r²SCAN+rVV10 run on initially bare ZrN(100), after adsorbing 4.8 Cl per nm², 0.84 nm² cell finished: mean Bader charge (added Cl bonded to 1 Zr) = -0.66 e, mean Cl-Zr bond length (added Cl bonded to 1 Zr) = 2.391 Å
r²SCAN+rVV10 run on 4H-SiC(0001) surface with every top-layer Si capped by one H, after 6.1 H per nm² are exchanged for Cl, lateral cell area of 0.98 nm² (remark: on the hexagonally stacked one of this polytype's two terraces) finished: mean Bader charge (added Cl bonded to 1 Si) = -0.77 e, mean Cl-Si bond length (added Cl bonded to 1 Si) = 2.056 Å
r²SCAN+rVV10 run on GaN(0001), with three F for every four top Ga atoms, after replacing 5.7 N per nm² by 3 F each, 1.05 nm² cell (remark: a rebuilt layer, which a real surface needn't reach; the polar slab has an unscreened field) finished: mean Bader charge (added F bonded to 2 Ga, with at least one of those over 0.6 Å above it) = -0.76 e, mean F-Ga bond length (added F bonded to 2 Ga, with at least one of those over 0.6 Å above it) = 1.926 Å
r²SCAN+rVV10 run on initially unpassivated GaAs(110) with hydrogen adsorbed to an areal density of 13.3 atoms/nm², lateral cell area of 1.35 nm² (remark: a rebuilt layer, which a real surface needn't reach) finished: mean Bader charge (added H bonded to 1 Ga) = -0.37 e, mean H-Ga bond length (added H bonded to 1 Ga) = 1.554 Å
r²SCAN+rVV10 run on reconstructed hydroxylated (0001) surface of hexagonal La2O3, carrying OH groups, following adsorption of 5.0 HCl per nm², lateral cell area of 1.20 nm² (remark: a rebuilt layer, which a real surface needn't reach) finished: mean Bader charge (added Cl bonded to 3 La) = -0.78 e, mean Cl-La bond length (added Cl bonded to 3 La) = 3.045 Å
r²SCAN+rVV10 run on α-quartz SiO2(10-10) with 7.6 vicinal silanols per nm², after adsorbing 6.1 HF per nm², lateral cell area of 1.31 nm² finished: mean Bader charge (added H bonded to 1 O) = 0.64 e, mean H-O bond length (added H bonded to 1 O) = 0.999 Å
r²SCAN+rVV10 run on Pd(111) slab, initially bare, with O surface coverage of 7.6 atoms per square nanometre, lateral cell area of 0.79 nm² (remark: a rebuilt layer, which a real surface needn't reach; its electronic state is in doubt; r2SCAN+rVV10's magnetism here may be an artefact) finished: mean Bader charge (added O bonded to 3 Pd) = -0.75 e, mean O-Pd bond length (added O bonded to 3 Pd) = 1.970 Å
r²SCAN+rVV10 run on Ge(111):H, one H on each top Ge atom, after substituting F for 2.4 H per nm², lateral cell area of 1.25 nm² finished: mean Bader charge (added F bonded to 1 Ge) = -0.72 e, mean F-Ge bond length (added F bonded to 1 Ge) = 1.762 Å
r²SCAN+rVV10 run on initially clean TiO2-terminated tetragonal SrTiO3(001) slab with 9.9 HF per square nanometre adsorbed, lateral cell area of 1.21 nm² (remark: a rebuilt layer, which a real surface needn't reach) finished: mean Bader charge (added F bonded to 1 Ti) = -0.70 e, mean F-Ti bond length (added F bonded to 1 Ti) = 1.846 Å
r²SCAN+rVV10 run on MgO(111), fluorinated (13.1 μ-F per nm²), with 2.2 HF adsorbed per nm², lateral cell area of 0.92 nm² finished: mean Bader charge (added H bonded to 1 F) = 0.75 e, mean H-F bond length (added H bonded to 1 F) = 0.937 Å
r²SCAN+rVV10 run on Nb(110) slab, initially bare, with I surface coverage of 13.0 atoms per square nanometre, lateral cell area of 0.92 nm² (remark: a rebuilt layer, which a real surface needn't reach) finished: mean Bader charge (added I bonded to 3 Nb) = -0.51 e, mean I-Nb bond length (added I bonded to 3 Nb) = 2.921 Å
r²SCAN+rVV10 run on initially unpassivated InP(110) with iodine adsorbed to an areal density of 4.1 atoms/nm², lateral cell area of 1.47 nm² (remark: a rebuilt layer, which a real surface needn't reach) finished: mean Bader charge (added I bonded to 1 In) = -0.45 e, mean I-In bond length (added I bonded to 1 In) = 2.760 Å